Computed values

Within r2SCAN+rVV10, AlGeP (Imm2) is found to have an average volume per atom of 21 Å^3/atom.
BeGeAsP (Cc) was studied in r2SCAN meta-GGA, where its average volume per atom equals 19 Å^3/atom.
Within HSE06 hybrid DFT, ZnBeGe$_{2}$N$_{4}$ (Pc) is found to have an average volume per atom of 10 Å^3/atom.
Within r2SCAN meta-GGA, Ca$_{3}$Rh$_{2}$Bi$_{3}$ (Cmcm) is found to have an average volume per atom of 26 Å^3/atom.